Relaxed structures from a DFT study of these cases:
- an O vacancy with 2 La in place of 2 Hf beside it near the interface of amorphous HfO2 on amorphous InGaZnO4
- an O vacancy near the interface of amorphous HfO2 on amorphous InGaZnO4

They can include metastable forms and reference structures, such as a clean host or a free molecule. Learned potentials proposed many of the starting structures, and made any amorphous part.

A periodic cell (Ga20Hf38In20La2O159Zn20, charge +2), relaxed in r2SCAN:
259
Lattice="11 0 0 0 11 0 0 0 26.3517" pbc="T T T"
O 7.843 1.015 0.084
O 6.025 8.37 0.111
In 1.713 9.278 0.27
O 5.153 0.07 0.458
O 4.337 5.71 0.459
O 3.429 8.25 0.699
Ga 0.816 4.33 0.751
In 9.478 2.182 0.93
O 10.289 5.544 0.884
Zn 5.208 1.997 1.045
O 0.236 7.898 1.126
Zn 6.968 7.532 1.636
O 7.566 9.758 1.562
O 7.149 5.446 1.716
In 4.824 9.567 1.839
O 0.72 10.269 1.849
In 1.837 1.032 1.909
In 9.666 9.586 1.874
O 0.711 2.837 2.006
O 1.807 5.366 1.996
Zn 7.249 0.59 2.081
O 3.618 2.137 2.194
O 6.63 2.421 2.337
Ga 8.955 5.509 2.288
In 3.618 6.592 2.27
O 8.804 7.469 2.256
Ga 0.651 6.773 2.522
O 9.252 0.818 2.626
O 9.191 3.655 2.685
O 5.345 7.752 2.795
O 3.175 10.435 2.827
Zn 2.903 3.753 2.893
Zn 6.173 4.194 2.909
O 1.979 7.83 3.168
O 4.473 4.852 3.435
O 5.81 10.874 3.387
Ga 1.591 9.62 3.591
Zn 4.181 0.926 3.721
O 10.435 5.935 3.654
In 0.082 3.851 3.813
Zn 8.118 2.439 3.87
O 10.339 9.302 3.925
O 1.224 0.617 4.087
O 7.683 6.014 4.483
In 9.128 7.632 4.509
In 10.19 0.396 4.585
O 1.972 4.006 4.587
In 5.792 7.222 4.758
Ga 6.832 10.403 4.811
O 3.671 6.799 4.922
O 6.728 3.304 4.984
O 7.305 8.681 4.962
O 8.161 0.71 5.196
O 10.194 2.616 5.197
O 3.714 1.755 5.382
In 3.667 4.779 5.517
O 2.056 9.432 5.451
Ga 7.273 4.829 5.836
In 2.018 0.641 6.095
Zn 5.405 2.179 6.052
Ga 2.998 7.991 6.102
O 5.967 0.122 6.279
O 5.655 5.619 6.274
O 9.946 7.551 6.446
O 10.966 10.771 6.471
O 4.768 8.484 6.637
Zn 0.422 8.826 6.728
Ga 10.639 3.048 6.934
Ga 7.727 0.989 7.062
O 0.098 4.768 7.347
O 8.355 4.907 7.325
O 1.846 7.417 7.403
Ga 4.889 10.15 7.415
O 3.302 4.397 7.523
Ga 9.791 6.093 7.5
O 1.002 1.931 7.633
O 6.459 2.265 7.662
Zn 5.591 6.99 7.66
O 3.167 10.748 7.699
O 9.187 2.181 7.753
Zn 1.777 5.562 8.003
O 8.478 10.618 8.041
In 10.415 0.411 8.411
O 7.198 7.29 8.659
O 0.657 9.59 8.794
In 7.78 3.49 8.851
O 5.789 10.41 8.96
O 4.479 6.435 9.103
Zn 2.036 2.285 9.191
Ga 4.226 4.507 9.187
O 10.244 6.663 9.24
In 7.563 9.211 9.215
Ga 2.438 10.037 9.265
Zn 5.477 1.317 9.425
O 3.953 2.649 9.58
O 6.1 4.501 9.916
Ga 10.906 8.312 9.907
O 2.414 5.336 10.006
O 3.671 8.93 10.051
O 7.138 1.974 10.224
O 2.225 0.503 10.313
O 10.126 0.945 10.387
Ga 3.152 7.115 10.36
O 9.03 3.97 10.514
In 6.302 6.612 10.489
O 9.33 9.039 10.529
Ga 9.644 5.695 10.701
O 1.387 7.848 10.912
O 1.248 2.76 10.962
O 6.559 8.795 11.095
In 8.301 0.652 11.239
O 5.091 0.56 11.338
Ga 4.92 9.722 11.28
Zn 0.676 0.628 11.508
O 8.178 6.411 11.544
In 3.476 1.823 11.601
Zn 6.789 3.356 11.615
Ga 1.722 4.423 11.557
O 4.499 6.739 11.672
O 0.041 5.278 11.822
O 3.48 3.915 12.109
In 9.982 3.209 12.29
In 8.539 8.422 12.44
O 0.698 10.039 12.67
O 7.987 2.165 12.793
Ga 4.421 5.314 12.755
Ga 1.101 8.276 12.755
O 8.377 10.513 12.925
O 6.148 4.545 12.998
O 4.298 9.277 12.97
O 10.83 1.546 13.187
O 10.42 7.556 13.246
O 2.04 6.804 13.436
O 2.809 1.123 13.454
O 1.191 3.994 13.547
Zn 7.809 5.749 13.519
Zn 10.349 10.648 13.847
O 9.47 4.575 13.859
O 7.315 7.588 13.854
Zn 5.785 8.637 13.982
Hf 0.229 5.794 14.057
Zn 3.133 10.308 14.081
Hf 1.408 2.204 14.399
Hf 7.579 0.952 14.468
O 4.257 5.601 14.565
O 1.926 8.9 14.929
O 6.307 10.512 15.004
O 5.7 2.229 15.073
Hf 5.656 4.236 15.16
Hf 3.03 7.189 15.305
O 9.131 10.894 15.327
O 7.403 5.094 15.422
O 0.844 0.386 15.64
O 8.478 2.309 15.695
O 4.855 8.084 15.712
O 2.814 2.802 15.795
O 1.64 5.75 15.8
O 10.164 6.048 15.836
O 0.092 2.837 15.892
O 3.768 10.626 16.002
Hf 9.261 4.196 16.058
Hf 4.31 1.434 16.382
Hf 10.072 1.17 16.566
Hf 5.7 9.681 16.738
Hf 1.235 9.696 16.759
O 7.459 8.684 16.884
O 5.261 4.628 17.04
O 10.745 8.29 17.146
O 2.375 7.821 17.271
Hf 0.532 6.427 17.41
La 6.916 6.453 17.412
Hf 1.734 3.429 17.483
O 10.871 4.378 17.597
O 5.681 0.784 17.683
O 8.321 4.524 17.787
O 10.486 10.659 17.863
O 3.42 2.203 18.146
Hf 9.033 8.996 18.152
O 9.363 2.01 18.295
O 2.309 10.338 18.305
O 5.17 8.184 18.358
O 2.056 5.197 18.58
O 1.013 2.09 18.714
O 5.144 9.6 18.823
O 7.94 10.625 18.757
La 5.384 3.267 18.981
O 8.264 7.369 19.078
Hf 9.762 3.811 19.238
Hf 3.218 8.547 19.194
O 10.518 6.101 19.294
Hf 9.635 0.518 19.742
Hf 2.533 0.913 19.688
O 1.426 7.858 19.786
O 9.937 9.251 20.015
Hf 6.415 0.248 20.063
O 6.977 2.285 20.281
O 8.366 4.775 20.34
O 4.544 1.236 20.363
Hf 1.28 5.814 20.411
O 0.512 0.306 20.694
O 0.313 4.104 20.735
O 2.891 9.98 20.674
O 9.629 2.317 20.828
O 4.351 4.092 20.787
Hf 9.15 6.604 20.813
O 4.025 7.496 20.753
O 8.177 0.18 21.167
Hf 0.614 9.232 21.195
O 2.295 2.168 21.349
O 6.001 9.894 21.57
Hf 7.602 3.537 21.833
O 10.983 7.025 21.771
Hf 0.377 2.303 21.884
O 7.931 7.762 21.886
Hf 4.419 5.76 21.951
O 6.398 5.26 22.134
O 2.317 5.841 22.111
Hf 4.112 2.353 22.338
Hf 4.085 9.252 22.344
Hf 7.941 9.697 22.51
O 2.021 8.672 22.65
O 10.095 9.516 22.661
O 4.006 0.251 22.843
O 8.802 5.352 22.782
O 6.128 2.5 22.901
O 5.052 7.438 23.171
O 4.021 4.254 23.307
O 8.672 2.79 23.386
O 0.564 0.82 23.469
Hf 7.196 6.648 23.534
Hf 1.388 6.974 23.527
O 0.373 3.406 23.55
O 8.499 0.008 24.116
O 7.271 8.661 24.171
O 3.214 2.092 24.294
Hf 9.625 4.377 24.427
O 3.899 9.286 24.532
Hf 10.39 10.423 24.483
O 6.095 0.27 24.552
O 10.98 6.006 24.636
Hf 7.226 1.982 24.662
O 2.886 6.376 24.708
Hf 4.09 0.258 24.91
O 5.818 5.776 24.863
O 0.548 8.599 24.941
Hf 1.168 2.052 25.017
O 8.439 6.25 25.205
Hf 3.965 4.322 25.294
Hf 4.533 7.414 25.364
O 5.499 2.993 25.737
O 8.181 3.571 25.72
Hf 7.237 9.994 25.813
O 10.708 3.31 25.943
Hf 10.071 7.243 25.949
O 10.771 0.797 25.971
O 9.27 9.223 25.992
O 2.343 0.368 26.123
O 2.22 3.668 26.061
Zn 6.87 4.905 26.256

A periodic cell (Ga20Hf38In20La2O159Zn20), relaxed in r2SCAN:
259
Lattice="11 0 0 0 11 0 0 0 26.3517" pbc="T T T"
O 7.849 1.025 0.087
O 6.021 8.394 0.118
In 1.712 9.309 0.24
O 5.158 0.095 0.475
O 4.332 5.735 0.471
O 3.415 8.272 0.714
Ga 0.828 4.343 0.756
In 9.495 2.174 0.91
O 10.323 5.584 0.912
Zn 5.215 2.014 1.048
O 0.223 7.941 1.123
Zn 6.974 7.546 1.628
O 7.586 9.763 1.559
O 7.157 5.453 1.712
In 4.823 9.576 1.829
In 1.855 1.046 1.907
In 9.68 9.595 1.861
O 0.732 10.29 1.851
O 0.732 2.852 2.018
O 1.814 5.378 2.009
Zn 7.251 0.597 2.063
O 3.631 2.152 2.212
Ga 8.961 5.523 2.29
In 3.615 6.614 2.276
O 8.8 7.476 2.281
O 6.632 2.429 2.354
Ga 0.636 6.783 2.497
O 9.256 0.84 2.631
O 9.203 3.67 2.679
O 5.352 7.766 2.801
O 3.184 10.444 2.841
Zn 2.907 3.768 2.901
Zn 6.175 4.21 2.903
O 1.961 7.834 3.174
O 4.48 4.863 3.445
O 5.823 10.879 3.384
Ga 1.592 9.629 3.586
Zn 4.196 0.932 3.726
O 10.442 5.949 3.665
In 0.087 3.866 3.815
Zn 8.123 2.449 3.854
O 10.341 9.318 3.924
O 1.228 0.631 4.093
O 7.686 6.026 4.496
In 9.139 7.642 4.518
In 10.197 0.407 4.59
O 1.977 4.019 4.598
In 5.803 7.233 4.765
Ga 6.843 10.414 4.809
O 3.68 6.816 4.916
O 6.744 3.316 4.989
O 7.316 8.693 4.973
O 8.168 0.72 5.198
O 10.204 2.632 5.203
O 3.723 1.764 5.386
O 2.065 9.444 5.447
In 3.669 4.798 5.527
Ga 7.281 4.84 5.848
Zn 5.418 2.19 6.047
In 2.024 0.645 6.095
Ga 3.005 8.005 6.098
O 5.968 0.13 6.273
O 5.66 5.63 6.282
O 9.947 7.556 6.46
O 10.974 10.77 6.479
O 4.777 8.487 6.643
Zn 0.426 8.826 6.759
Ga 10.645 3.061 6.943
Ga 7.737 0.996 7.067
O 8.37 4.913 7.332
O 0.1 4.78 7.373
O 1.851 7.422 7.389
Ga 4.898 10.156 7.418
O 3.304 4.43 7.532
Ga 9.796 6.113 7.538
O 1.01 1.937 7.623
O 6.473 2.278 7.654
Zn 5.591 6.991 7.685
O 3.171 10.747 7.694
O 9.196 2.182 7.752
Zn 1.778 5.582 8.041
O 8.488 10.607 8.017
In 10.418 0.407 8.421
O 7.217 7.279 8.654
O 0.658 9.571 8.807
In 7.791 3.5 8.863
O 5.81 10.43 8.95
O 4.482 6.448 9.131
Zn 2.052 2.282 9.177
Ga 4.226 4.525 9.206
In 7.581 9.206 9.21
O 10.288 6.682 9.272
Ga 2.44 10.028 9.261
Zn 5.486 1.346 9.417
O 3.959 2.664 9.56
O 6.109 4.513 9.915
O 2.413 5.351 10.028
Ga 10.943 8.332 9.999
O 3.691 8.935 10.026
O 7.155 1.98 10.213
O 2.202 0.487 10.3
O 10.109 0.955 10.382
Ga 3.154 7.132 10.41
O 9.054 3.972 10.505
In 6.321 6.624 10.518
O 9.331 9.046 10.53
Ga 9.664 5.693 10.717
O 1.316 2.741 10.952
O 1.427 7.879 10.998
O 6.556 8.791 11.051
Ga 4.947 9.759 11.236
O 5.083 0.605 11.291
In 8.295 0.659 11.269
Zn 0.662 0.616 11.516
O 8.207 6.429 11.549
In 3.445 1.821 11.6
Zn 6.777 3.349 11.622
Ga 1.73 4.406 11.583
O 4.507 6.758 11.698
O 0.044 5.24 11.837
O 3.506 3.92 12.106
In 9.926 3.2 12.334
In 8.628 8.434 12.463
O 0.428 9.963 12.546
O 7.96 2.168 12.797
Ga 4.422 5.329 12.775
Ga 1.128 8.31 12.907
O 4.382 9.38 12.939
O 8.203 10.499 12.931
O 6.173 4.591 12.968
O 10.806 1.532 13.17
O 10.447 7.502 13.297
O 2.74 1.034 13.403
O 2.053 6.724 13.431
O 1.189 3.925 13.54
Zn 7.82 5.79 13.573
O 7.353 7.632 13.832
O 9.444 4.566 13.874
Zn 10.356 10.669 13.914
Zn 5.872 8.754 13.974
Hf 0.236 5.729 14.073
Zn 3.287 10.309 14.193
Hf 1.409 2.138 14.419
Hf 7.496 0.892 14.503
O 4.263 5.54 14.589
O 1.909 8.893 14.777
O 5.68 2.175 14.95
Hf 5.692 4.178 15.115
O 6.259 10.51 15.214
Hf 3.014 7.136 15.281
O 9.074 10.845 15.33
O 7.393 5.104 15.466
O 4.751 8.143 15.487
O 0.774 0.32 15.574
O 8.45 2.287 15.671
O 2.812 2.695 15.799
O 1.625 5.658 15.789
O 10.159 5.998 15.839
O 0.075 2.791 15.899
Hf 9.226 4.174 16.096
O 3.746 10.64 16.136
Hf 4.414 1.441 16.45
Hf 10.021 1.137 16.556
Hf 1.192 9.656 16.772
O 7.36 8.509 16.922
Hf 5.559 9.412 16.882
O 5.2 4.397 16.97
O 2.256 7.82 17.148
O 10.684 8.251 17.103
Hf 0.527 6.406 17.385
Hf 1.725 3.377 17.481
O 10.853 4.344 17.613
La 6.771 6.341 17.574
O 5.812 1.203 17.814
O 8.296 4.424 17.834
O 10.471 10.613 17.821
O 4.869 7.645 17.953
Hf 8.978 8.929 18.122
O 3.378 2.163 18.168
O 9.345 1.956 18.289
O 2.21 10.276 18.339
O 2.062 5.146 18.558
O 0.979 2.076 18.741
O 7.933 10.571 18.672
O 5.021 9.961 18.835
La 5.36 3.279 19.014
O 8.233 7.339 19.124
Hf 3.461 8.526 19.123
Hf 9.762 3.751 19.246
O 10.554 6.135 19.282
Hf 9.637 0.448 19.714
Hf 2.541 0.865 19.687
O 1.582 7.816 19.769
Hf 6.304 0.234 19.919
O 9.982 9.185 19.96
O 6.966 2.339 20.33
O 4.526 1.316 20.431
O 8.43 4.783 20.379
Hf 1.312 5.804 20.369
O 0.522 0.274 20.679
O 2.91 9.981 20.696
O 9.648 2.256 20.801
O 0.303 4.106 20.753
O 4.287 4.124 20.836
Hf 9.183 6.632 20.808
O 4.153 7.553 20.782
O 8.146 0.13 21.063
Hf 0.715 9.192 21.098
O 2.281 2.151 21.354
O 5.976 9.916 21.563
Hf 7.578 3.551 21.821
O 0.021 7.051 21.75
Hf 0.373 2.286 21.86
O 7.939 7.778 21.889
Hf 4.428 5.795 21.961
O 6.404 5.291 22.123
O 2.336 5.883 22.09
Hf 4.1 2.387 22.324
Hf 4.103 9.287 22.324
Hf 7.923 9.728 22.459
O 10.092 9.547 22.618
O 2.027 8.691 22.657
O 8.807 5.403 22.822
O 4.007 0.281 22.862
O 6.117 2.54 22.954
O 5.059 7.462 23.215
O 8.69 2.794 23.349
O 4.023 4.292 23.335
O 0.581 0.83 23.466
O 0.369 3.404 23.547
Hf 7.201 6.68 23.54
Hf 1.389 6.995 23.498
O 8.492 0.048 24.085
O 7.282 8.689 24.165
O 3.209 2.12 24.311
Hf 9.643 4.377 24.391
Hf 10.39 10.429 24.418
O 6.098 0.281 24.565
Hf 7.251 1.982 24.632
O 10.98 6.021 24.624
O 3.888 9.313 24.56
O 2.873 6.407 24.717
Hf 4.096 0.284 24.907
O 5.823 5.791 24.877
O 0.546 8.617 24.927
Hf 1.17 2.07 25.01
O 8.431 6.289 25.244
Hf 3.98 4.331 25.305
Hf 4.522 7.43 25.36
O 8.196 3.577 25.686
O 5.51 3.016 25.762
Hf 7.248 10.001 25.799
Hf 10.078 7.261 25.929
O 10.768 0.812 25.951
O 10.716 3.338 25.954
O 9.275 9.244 25.972
O 2.348 0.392 26.137
O 2.228 3.682 26.074
Zn 6.897 4.915 26.241

A periodic cell (Ga20Hf38In20La2O159Zn20, charge +2), relaxed in r2SCAN:
259
Lattice="11 0 0 0 11 0 0 0 26.3517" pbc="T T T"
O 7.882 1.018 0.082
O 6.066 8.375 0.078
In 1.73 9.268 0.311
O 4.374 5.688 0.404
O 5.139 0.109 0.517
Ga 0.839 4.362 0.742
O 3.46 8.238 0.695
O 10.295 5.55 0.847
In 9.492 2.201 0.936
Zn 5.191 2.062 1.044
O 0.25 7.893 1.138
O 7.578 9.769 1.55
Zn 6.975 7.523 1.617
O 7.153 5.449 1.702
In 1.831 1.042 1.93
In 4.835 9.572 1.861
In 9.669 9.592 1.888
O 0.718 10.276 1.868
O 0.732 2.866 2.002
O 1.823 5.391 1.993
Zn 7.238 0.607 2.059
O 3.612 2.154 2.206
Ga 8.969 5.518 2.244
In 3.644 6.578 2.218
O 6.631 2.445 2.326
O 8.803 7.474 2.258
O 9.246 0.842 2.642
Ga 0.676 6.794 2.554
O 9.198 3.67 2.676
O 5.352 7.748 2.784
O 3.174 10.445 2.836
Zn 2.902 3.768 2.907
Zn 6.188 4.218 2.937
O 2.007 7.856 3.167
O 4.473 4.878 3.438
O 5.813 10.89 3.385
O 10.437 5.943 3.644
Ga 1.596 9.636 3.614
Zn 4.177 0.934 3.729
In 0.072 3.857 3.817
Zn 8.119 2.442 3.862
O 10.323 9.307 3.94
O 1.21 0.63 4.106
O 7.652 6.027 4.494
In 9.109 7.631 4.511
In 10.176 0.399 4.607
O 1.961 4.03 4.591
In 5.767 7.231 4.764
Ga 6.824 10.413 4.816
O 6.721 3.316 4.974
O 3.652 6.819 4.953
O 7.284 8.688 4.961
O 8.147 0.72 5.207
O 10.177 2.636 5.21
O 3.688 1.758 5.389
In 3.645 4.804 5.533
O 2.045 9.457 5.472
Ga 7.25 4.841 5.843
Zn 5.386 2.195 6.034
In 1.991 0.658 6.129
Ga 2.975 8.012 6.128
O 5.936 0.138 6.267
O 5.627 5.619 6.289
O 9.921 7.562 6.453
O 10.946 10.782 6.502
O 4.744 8.509 6.653
Zn 0.392 8.845 6.769
Ga 10.598 3.074 6.954
Ga 7.692 0.999 7.07
O 8.321 4.927 7.337
O 0.052 4.793 7.388
O 1.808 7.45 7.424
Ga 4.858 10.179 7.416
O 3.254 4.424 7.539
Ga 9.747 6.126 7.534
O 0.959 1.954 7.655
O 6.419 2.278 7.654
Zn 5.55 7 7.669
O 3.136 10.765 7.747
O 9.145 2.201 7.766
Zn 1.734 5.594 8.02
O 8.449 10.622 8.034
In 10.368 0.436 8.443
O 7.156 7.307 8.666
In 7.713 3.508 8.842
O 0.627 9.636 8.859
O 5.766 10.447 8.949
O 4.4 6.497 9.105
Zn 1.947 2.34 9.241
Ga 4.169 4.544 9.198
In 7.514 9.233 9.22
O 10.175 6.718 9.273
Ga 2.416 10.091 9.334
Zn 5.419 1.319 9.444
O 3.891 2.665 9.608
O 6.026 4.545 9.895
O 2.373 5.355 10.027
Ga 10.852 8.367 9.977
O 7.059 2.009 10.233
O 3.613 8.992 10.195
O 2.152 0.571 10.361
O 10.018 0.979 10.419
Ga 3.08 7.154 10.389
O 8.89 4.028 10.547
In 6.236 6.644 10.492
O 9.252 9.079 10.56
Ga 9.556 5.744 10.723
O 1.05 2.842 10.941
O 1.33 7.872 10.963
O 6.516 8.789 11.099
In 8.191 0.672 11.278
O 5.065 0.518 11.405
Ga 4.905 9.674 11.446
Zn 0.585 0.621 11.532
In 3.48 1.826 11.612
Zn 6.815 3.436 11.605
Ga 1.658 4.452 11.566
O 8.098 6.455 11.584
O 4.435 6.765 11.675
O 10.963 5.303 11.814
O 3.406 3.906 12.136
In 9.975 3.211 12.225
In 8.445 8.46 12.463
O 0.431 9.998 12.606
Ga 4.375 5.319 12.723
O 7.911 2.196 12.812
Ga 1.02 8.289 12.838
O 6.114 4.6 12.974
O 8.113 10.534 12.971
O 10.716 1.537 13.193
O 4.417 9.249 13.192
O 10.328 7.538 13.267
O 2.67 1.074 13.369
O 1.967 6.722 13.369
O 1.094 3.953 13.528
Zn 7.768 5.809 13.552
O 9.405 4.56 13.848
O 7.258 7.648 13.929
Zn 10.217 10.662 13.895
Hf 0.134 5.777 14.017
Zn 3.108 10.314 14.062
Hf 1.318 2.168 14.378
Zn 5.899 8.844 14.386
Hf 7.421 1.03 14.475
O 4.247 5.637 14.535
O 1.858 8.839 14.765
O 5.6 2.24 14.937
Hf 5.636 4.251 15.124
Hf 2.937 7.112 15.245
O 8.925 10.901 15.347
O 7.374 5.127 15.436
O 6.096 10.629 15.352
O 0.648 0.322 15.509
O 8.381 2.339 15.68
O 1.602 5.715 15.726
O 2.772 2.738 15.757
O 10.128 6.047 15.833
O 0.039 2.789 15.914
O 4.91 7.7 16.028
O 3.312 10.722 15.998
Hf 9.22 4.207 16.064
Hf 4.27 1.369 16.317
Hf 9.964 1.138 16.535
Hf 1.347 9.761 16.68
O 7.673 8.618 16.879
O 5.239 4.589 16.99
O 10.826 8.317 17.083
O 2.382 7.855 17.16
Hf 6.331 10.074 17.333
Hf 0.546 6.429 17.363
La 6.885 6.468 17.436
O 4.994 8.353 17.352
Hf 1.715 3.405 17.454
O 5.779 1.084 17.646
O 10.849 4.384 17.578
O 8.297 4.505 17.806
O 10.505 10.681 17.842
O 3.406 2.158 18.113
Hf 9.21 8.901 18.177
O 9.34 1.983 18.297
O 2.296 10.368 18.344
O 2.05 5.195 18.43
O 7.878 10.568 18.645
O 0.997 2.159 18.789
La 5.399 3.32 18.942
O 8.323 7.347 19.114
Hf 3.462 8.725 19.087
O 5.24 9.934 19.083
Hf 9.802 3.776 19.224
O 10.649 6.235 19.264
Hf 9.74 0.512 19.735
Hf 2.551 0.964 19.708
O 1.684 7.892 19.782
O 10.053 9.296 20.006
Hf 6.367 0.301 20.219
O 4.269 4.812 20.218
O 7 2.366 20.315
Hf 1.449 5.84 20.315
O 8.486 4.78 20.356
O 4.565 1.388 20.484
O 0.598 0.352 20.688
O 0.357 4.191 20.718
O 4.26 7.744 20.707
O 2.939 10.059 20.683
O 9.707 2.311 20.821
Hf 9.269 6.596 20.832
O 8.26 0.135 21.081
Hf 0.801 9.24 21.141
O 2.365 2.271 21.368
O 0.107 7.08 21.736
Hf 7.647 3.568 21.835
Hf 4.491 5.852 21.837
O 6.074 10.022 21.759
Hf 0.439 2.389 21.884
O 8.011 7.766 21.862
O 6.433 5.231 22.107
O 2.422 5.962 22.055
Hf 4.159 9.246 22.344
Hf 4.14 2.218 22.455
Hf 8.076 9.697 22.5
O 10.205 9.552 22.645
O 2.104 8.71 22.663
O 8.861 5.388 22.78
O 3.976 0.239 22.93
O 6.167 2.463 22.902
O 4.064 4.215 23.122
O 5.134 7.491 23.157
O 8.705 2.828 23.406
O 0.627 0.876 23.469
Hf 7.25 6.661 23.521
Hf 1.431 7 23.495
O 0.416 3.455 23.561
O 8.556 0.023 24.1
O 7.39 8.66 24.16
O 3.296 2.126 24.4
Hf 9.643 4.415 24.458
Hf 10.465 10.448 24.468
O 6.118 0.281 24.61
O 0.031 6.037 24.621
O 2.952 6.334 24.641
O 3.943 9.266 24.568
Hf 7.261 1.996 24.674
O 5.853 5.765 24.809
O 0.607 8.619 24.943
Hf 4.113 0.214 25.002
Hf 1.187 2.082 25.035
Hf 3.959 4.334 25.155
O 8.485 6.265 25.186
Hf 4.578 7.398 25.35
O 5.539 3.06 25.739
O 8.204 3.584 25.744
Hf 7.302 9.989 25.798
O 10.73 3.325 25.945
Hf 10.109 7.266 25.931
O 10.803 0.827 25.968
O 2.232 3.736 26.019
O 9.332 9.255 25.995
O 2.35 0.359 26.152
Zn 6.776 4.828 26.276
